GGA-PBE run on beta-NaS, started as P63/mmc finished: theoretical lowest direct bandgap = 1.252 eV
GGA-PBE run on V8RuSn4Si2 (I-42m) finished: formation enthalpy = -0.15 eV per atom
MACE-MPA-0 (machine-learned potential) run on ZnS (P6₃mc, #186), +4.5% biaxial strain in the (0001) plane finished: strain energy per atom = 34.11 meV/atom, mean in-plane stress σ_∥ (positive = tensile) = 5.539 GPa
r²SCAN run on Ni2GeSi (P21/m), -0.8% biaxial strain in the (100) plane finished: theoretical band gap = 0.00 eV
GGA-PBEsol run on AgIn (C2/m), +3% biaxial strain in the (001) plane finished: V/N = 20.9 Å³ per atom
GGA-PBEsol run on ZrPt7Si8 (Pm) finished: electronic DOS in a window of about ±0.4 eV centered on the Fermi energy = 0.340 states/eV per atom
DFT-LDA run on ordered In₀.₅Al₀.₅As₀.₅P₀.₅ (P3m1, #156) finished: V/N = 23.6 Å³ per atom
Stillinger-Weber (force field) run on ordered Cd₀.₇₅Zn₀.₂₅Se₀.₂₅Te₀.₇₅ (R3m, #160) finished: elastic stiffness c44 = 19.21 GPa, VRH Poisson's ratio = 0.300, longitudinal sound speed in the polycrystalline material = 3.652 km s⁻¹, polycrystalline shear wave velocity = 1.952 km s⁻¹, Debye characteristic temperature from elastic data = 206.9 K
GGA-PBE run on NiPd (P6̄m2, #187) finished: formation enthalpy = 0.09 eV per atom
GGA-PBE run on L12 MnNi₃ finished: net magnetic moment μ = 1.18 μ_B/atom; vs experiment: saturation moment per atom = 1.1 μB (Cu3Au type, 0 K, ordered state)
rev-vdW-DF2 run on In₂BiBr (P6̄m2, #187) finished: V/N = 37.5 Å³ per atom
GGA-PBE run on Y₂InN₃ (P3̄m1, #164), +1% uniaxial strain along [0001] finished: strain energy per atom = 1.134 meV/atom, uniaxial stress (tension positive) = 2.741 GPa
PET-MAD-S 1.6 (machine-learned potential) run on AuCu3-type ThSn₃, -2% biaxial strain in the (001) plane finished: strain energy per atom = 3.846 meV/atom, mean in-plane stress σ_∥ (positive = tensile) = -1.406 GPa
PBE+U run on FeReO₄ (C2/m, #12) finished: V/N = 11.0 Å³ per atom
SevenNet-0 (machine-learned potential) run on Ta₃Hf₂MnSb₂ (Pm, #6) finished: V/N = 18.9 Å³ per atom
PET-OMAD-S (machine-learned potential) run on HgCd₃Zn₃Se₇ (R3m, #160) finished: formation enthalpy = -0.53 eV per atom